Calculated properties

Crystal  Symmetry  System  expt.  Functional  Calculated VBM–CBM gap [eV]
cooperite (PtS)  -  -  optical gap 0.8 eV (300 K, direct)  revM11  6.63
YLu₂F₃Br₆  C2/m, monoclinic  -1% uniaxial strain along [001]  -  r2SCAN-L  3.88